Task: estimate the r2SCAN-D4//ωB97X-D3(BJ) result for the gas-phase ion-pair formation e⁻ + LaCl2Br → LaCl2⁺ + Br⁻ + e⁻ (remark: not checked against measurements).
Answer: thermochemical threshold energy at 0 K 7.27 eV

Q: What does PBE0-D3(BJ)//ωB97X-D3(BJ) give for the gas-phase dissociative electron attachment e⁻ + Ir(hfac)(C2H4)2 → Ir(C2H4)2 + hfac⁻ (hfac: hexafluoroacetylacetonato) (remark: not checked against measurements)?
A: The thermochemical threshold energy at 0 K is 0.06 eV.

Q: What does ωB97M-V//ωB97X-D3(BJ) give for the gas-phase dissociative ionization e⁻ + AlCl(OH)2 → AlCl(OH)⁺ + OH + 2 e⁻ (remark: not checked against measurements)?
A: The thermochemical threshold energy at 0 K is 12.96 eV.

Task: estimate the B2GP-PLYP-D3(BJ)//ωB97X-D3(BJ) result for the gas-phase dissociative ionization e⁻ + Ga(acac)2 → Ga(acac)⁺ + acac + 2 e⁻ (acac: acetylacetonato) (remark: not checked against measurements).
Answer: thermochemical threshold energy at 0 K 9.92 eV